First-principles data

DFT (r2SCAN) run on trigonal SrAg2Se2 (P-3m1) finished: bulk modulus = 53 GPa
DFT (r2SCAN) run on cubic Bi12SnO20 (I23) finished: shear modulus = 34 GPa, Young's modulus = 85 GPa